DFT results

compound; symmetry; method; atomic volume [A^3/atom]
Ta₆Nb₅; No. 12; r²SCAN; 18.0
Ta2Ti; P63/mmc; EAM (force field); 17.6